{"compound": "BiCsSr", "space_group": "P4/nmm, No. 129", "system": "(101)-oriented surface, 9.6-Å-thick slab", "method": "HSE", "ionization potential [eV]": 2.9}
{"compound": "Br2HK", "space_group": "P6_3/mmc, No. 194", "system": "(11-20)-oriented surface, 12.8-Å-thick slab", "method": "r²SCAN", "ionization potential [eV]": 6.6}